- interstitial oxygen near the interface between amorphous HfO2 and the underlying amorphous Al2O3, 1.8 Å deep in the a-HfO2 layer measured from interface 1, with bonds to 2 Al and 1 O when charged +2, and to 4 Al when charged -2: HSE06 (remark: one site in one model; shallow levels aren't counted; the defect moves or rebonds away from this site; its depth differs with its charge) stable charge state at the VBM of amorphous HfO2 2 e, charge state of lowest formation energy at the conduction band minimum of amorphous HfO2 -2 e
- an O vacancy with added N near the interface of amorphous HfO2 on amorphous SiO2, 5.5 Å into the amorphous HfO2 from interface 1: HISS (remark: one site in one model; shallow levels aren't counted; the passivant doesn't stay bonded at the defect; the defect moves or rebonds away from this site; includes a wider rearrangement of the stack; a more oxidized form may be more stable) stable charge state at the VBM of amorphous HfO2 5 e, charge state of lowest formation energy at the conduction band minimum of amorphous HfO2 -1 e